First-principles data

| Formula | Space group | Method | Result |
|---|---|---|---|
| MnFe<sub>3</sub>S<sub>4</sub> | P-43m, no. 215 | r²SCAN shifted to the HSE06 gap | n(0) 2.61; ion-clamped dielectric constant 6.79; index of refraction n for 589 nm light 2.90; photon energy at which the direct absorption coefficient reaches 1 μm⁻¹ 2.64 eV; calculated energy difference ΔE (absorption onset minus band gap) 0.23 eV; photon energy at which the direct absorption coefficient reaches 10 μm⁻¹ 2.76 eV |
| alpha-barium dichromate | - | r²SCAN shifted to the HSE06 gap | n(0) 2.02; ion-clamped dielectric constant 4.10; index of refraction n for 589 nm light 2.11; long-wavelength birefringence 0.027; Δn(589 nm) 0.029; Abbe number 17 |
| Cu<sub>2</sub>ZnSiTe<sub>3</sub>S | Cm, no. 8 | r²SCAN shifted to the HSE06 gap | n(0) 3.01; ion-clamped dielectric constant 9.03; index of refraction n for 589 nm light 3.39; long-wavelength birefringence 0.163; Δn(589 nm) 0.567; photon energy at which the direct absorption coefficient reaches 1 μm⁻¹ 1.45 eV |
| K2PaS3 | C2/m | r²SCAN+rVV10 shifted to the HSE06 gap | n(0) 2.05; ion-clamped dielectric constant 4.18; index of refraction n for 589 nm light 2.13; long-wavelength birefringence 0.085; Δn(589 nm) 0.099; photon energy at which the direct absorption coefficient reaches 1 μm⁻¹ 2.40 eV |
| C<sub>10</sub>H<sub>6</sub>N<sub>2</sub>O<sub>4</sub>Se<sub>2</sub> | P2<sub>1</sub>/c, no. 14 | r²SCAN+rVV10 shifted to the HSE06 gap | n(0) 2.01; ion-clamped dielectric constant 4.03; index of refraction n for 589 nm light 1.66; long-wavelength birefringence 0.407; Δn(589 nm) 0.836; photon energy at which the direct absorption coefficient reaches 1 μm⁻¹ 1.89 eV |
| BiInTeS<sub>2</sub> | P2<sub>1</sub>/m, no. 11 | r²SCAN shifted to the HSE06 gap with spin–orbit coupling | n(0) 3.52; ion-clamped dielectric constant 12.4; index of refraction n for 589 nm light 4.45; long-wavelength birefringence 0.212; Δn(589 nm) 0.723; photon energy at which the direct absorption coefficient reaches 1 μm⁻¹ 1.60 eV |
| Am(CN2)Cl | P21/m | r²SCAN shifted to the HSE06 gap | n(0) 2.35; ion-clamped dielectric constant 5.53; index of refraction n for 589 nm light 2.85; long-wavelength birefringence 0.535; Δn(589 nm) 0.741; photon energy at which the direct absorption coefficient reaches 1 μm⁻¹ 2.23 eV |
| Li<sub>4</sub>ZnH<sub>6</sub> | Cc, no. 9 | r²SCAN shifted to the HSE06 gap | n(0) 1.79; ion-clamped dielectric constant 3.20; index of refraction n for 589 nm light 1.84; long-wavelength birefringence 0.032; Δn(589 nm) 0.037; Abbe number 23 |
| C<sub>6</sub>H<sub>16</sub>N<sub>6</sub>O<sub>6</sub> | P2<sub>1</sub>/c, no. 14 | r²SCAN+rVV10 shifted to the HSE06 gap | n(0) 1.68; ion-clamped dielectric constant 2.84; index of refraction n for 589 nm light 1.72; long-wavelength birefringence 0.329; Δn(589 nm) 0.365; Abbe number 26 |
| Ca<sub>3</sub>BrCl<sub>5</sub> | Cmmm, no. 65 | r²SCAN+rVV10 shifted to the HSE06 gap | n(0) 1.67; ion-clamped dielectric constant 2.79; index of refraction n for 589 nm light 1.69; long-wavelength birefringence 0.031; Δn(589 nm) 0.033; Abbe number 45 |
| Na<sub>5</sub>VO<sub>4</sub>F<sub>2</sub> | Amm2, no. 38 | r²SCAN shifted to the HSE06 gap | n(0) 1.60; ion-clamped dielectric constant 2.57; index of refraction n for 589 nm light 1.63; long-wavelength birefringence 0.023; Δn(589 nm) 0.026; Abbe number 33 |
| CmMnSbO | P4/nmm, no. 129 | r²SCAN shifted to the HSE06 gap | n(0) 3.25; ion-clamped dielectric constant 10.6; index of refraction n for 589 nm light 3.99; long-wavelength birefringence 0.191; Δn(589 nm) 0.074; photon energy at which the direct absorption coefficient reaches 1 μm⁻¹ 1.35 eV |
| LiTcF<sub>5</sub> | C2/c, no. 15 | r²SCAN shifted to the HSE06 gap | n(0) 1.56; ion-clamped dielectric constant 2.43; index of refraction n for 589 nm light 1.58; long-wavelength birefringence 0.021; Δn(589 nm) 0.014; Abbe number 37 |
| CsCdAlF<sub>6</sub> | Imma, no. 74 | r²SCAN shifted to the HSE06 gap | n(0) 1.46; ion-clamped dielectric constant 2.14; index of refraction n for 589 nm light 1.47; long-wavelength birefringence 0.005; Δn(589 nm) 0.006; Abbe number 92 |
| CuPtRhS4 | Imma | r²SCAN shifted to the HSE06 gap | n(0) 3.60; ion-clamped dielectric constant 13.0; index of refraction n for 589 nm light 4.46; long-wavelength birefringence 0.020; Δn(589 nm) 0.153; photon energy at which the direct absorption coefficient reaches 1 μm⁻¹ 1.59 eV |
| LiAuI<sub>6</sub> | P-1, no. 2 | r²SCAN+rVV10 shifted to the HSE06 gap | n(0) 2.80; ion-clamped dielectric constant 7.82; index of refraction n for 589 nm light 2.46; long-wavelength birefringence 0.709; Δn(589 nm) 1.072; photon energy at which the direct absorption coefficient reaches 1 μm⁻¹ 1.44 eV |
| SeBrCl<sub>3</sub> | Cc, no. 9 | r²SCAN+rVV10 shifted to the HSE06 gap | n(0) 2.32; ion-clamped dielectric constant 5.40; index of refraction n for 589 nm light 2.50; long-wavelength birefringence 0.144; Δn(589 nm) 0.168; Abbe number 9.4 |
| Mg<sub>2</sub>BN<sub>2</sub>Br | C2/c, no. 15 | r²SCAN shifted to the HSE06 gap | n(0) 1.86; ion-clamped dielectric constant 3.48; index of refraction n for 589 nm light 1.90; long-wavelength birefringence 0.213; Δn(589 nm) 0.227; Abbe number 36 |
| Sn<sub>3</sub>(P<sub>2</sub>O<sub>7</sub>)<sub>2</sub> | P2<sub>1</sub>/c, no. 14 | r²SCAN shifted to the HSE06 gap | n(0) 1.73; ion-clamped dielectric constant 3.00; index of refraction n for 589 nm light 1.76; long-wavelength birefringence 0.012; Δn(589 nm) 0.012; Abbe number 35 |
| K2SnS6O21 | P-3 | r²SCAN shifted to the HSE06 gap | n(0) 1.55; ion-clamped dielectric constant 2.42; index of refraction n for 589 nm light 1.57; long-wavelength birefringence 0.011; Δn(589 nm) 0.011; Abbe number 67 |
| KCu<sub>2</sub>TaSe<sub>4</sub> | Ama2, no. 40 | r²SCAN+rVV10 shifted to the HSE06 gap | n(0) 2.48; ion-clamped dielectric constant 6.14; index of refraction n for 589 nm light 2.71; long-wavelength birefringence 0.079; Δn(589 nm) 0.089; photon energy at which the direct absorption coefficient reaches 1 μm⁻¹ 2.76 eV |
| C14H16O8S | P21 | r²SCAN+rVV10 shifted to the HSE06 gap | n(0) 1.66; ion-clamped dielectric constant 2.76; index of refraction n for 589 nm light 1.69; long-wavelength birefringence 0.080; Δn(589 nm) 0.087; Abbe number 35 |
| C<sub>8</sub>H<sub>10</sub>N<sub>14</sub>O<sub>4</sub> | P-1, no. 2 | r²SCAN+rVV10 shifted to the HSE06 gap | n(0) 1.82; ion-clamped dielectric constant 3.33; index of refraction n for 589 nm light 1.90; long-wavelength birefringence 0.459; Δn(589 nm) 0.571; Abbe number 11 |
| Cr2PaMoO8 | C2 | r²SCAN+U shifted to the HSE06 gap | n(0) 2.48; ion-clamped dielectric constant 6.17; index of refraction n for 589 nm light 2.69; long-wavelength birefringence 0.144; Δn(589 nm) 0.145; photon energy at which the direct absorption coefficient reaches 1 μm⁻¹ 2.36 eV |
| CaPdO<sub>3</sub> | P6<sub>3</sub>22, no. 182 | r²SCAN shifted to the HSE06 gap | n(0) 2.28; ion-clamped dielectric constant 5.18; index of refraction n for 589 nm light 2.39; long-wavelength birefringence 0.301; Δn(589 nm) 0.334; Abbe number 14 |
| C<sub>10</sub>H<sub>10</sub>Br<sub>8</sub>N<sub>2</sub>Sn | P-1, no. 2 | r²SCAN+rVV10 shifted to the HSE06 gap | n(0) 1.90; ion-clamped dielectric constant 3.60; index of refraction n for 589 nm light 1.96; long-wavelength birefringence 0.252; Δn(589 nm) 0.281; Abbe number 17 |
| Ba<sub>3</sub>Ho<sub>2</sub>Cu<sub>2</sub>PtO<sub>10</sub> | C2/m, no. 12 | r²SCAN shifted to the HSE06 gap | n(0) 2.06; ion-clamped dielectric constant 4.24; index of refraction n for 589 nm light 2.11; long-wavelength birefringence 0.118; Δn(589 nm) 0.145; Abbe number 27 |
| C30H24CuN6O10S2 | P-1 | r²SCAN+rVV10 shifted to the HSE06 gap | n(0) 1.83; ion-clamped dielectric constant 3.34; index of refraction n for 589 nm light 1.91; long-wavelength birefringence 0.316; Δn(589 nm) 0.394; photon energy at which the direct absorption coefficient reaches 1 μm⁻¹ 3.87 eV |
| MgCoAs<sub>2</sub>O<sub>7</sub> | P2<sub>1</sub>/c, no. 14 | r²SCAN+U shifted to the HSE06 gap | n(0) 1.77; ion-clamped dielectric constant 3.14; index of refraction n for 589 nm light 1.80; long-wavelength birefringence 0.046; Δn(589 nm) 0.048; Abbe number 42 |
| K<sub>2</sub>SnF<sub>4</sub> | Fdd2, no. 43 | r²SCAN shifted to the HSE06 gap | n(0) 1.56; ion-clamped dielectric constant 2.42; index of refraction n for 589 nm light 1.59; long-wavelength birefringence 0.036; Δn(589 nm) 0.045; Abbe number 24 |
| RbBaVSe<sub>4</sub> | P2<sub>1</sub>/m, no. 11 | r²SCAN+rVV10 shifted to the HSE06 gap | n(0) 2.48; ion-clamped dielectric constant 6.13; index of refraction n for 589 nm light 3.06; long-wavelength birefringence 0.157; Δn(589 nm) 0.506; photon energy at which the direct absorption coefficient reaches 1 μm⁻¹ 2.07 eV |
| Rb<sub>6</sub>I<sub>2</sub>BrCl<sub>3</sub> | C2/m, no. 12 | r²SCAN+rVV10 shifted to the HSE06 gap | n(0) 1.62; ion-clamped dielectric constant 2.63; index of refraction n for 589 nm light 1.65; long-wavelength birefringence 0.005; Δn(589 nm) 0.006; Abbe number 35 |